Computed values

BaPt2Se3 in P41212 | SevenNet-l3i5 (machine-learned potential) | formation energy from the elements -0.9 eV per atom
zinc-blende GaN, (001) in-plane biaxial strain of +1.6% | Stillinger-Weber (force field) | strain energy 5.880 meV atom⁻¹ | average in-plane normal stress (+ tensile, − compressive) 5.063 GPa
TiNiSi4 in R-3m, uniaxial strain ε = -1.5% along [1-100] | GGA-PBEsol | calculated band gap 0.0 eV
TaNbCN in Pm | PW91 | electronic density of states near the Fermi level (within about 0.2 eV) 0.555 states/eV per atom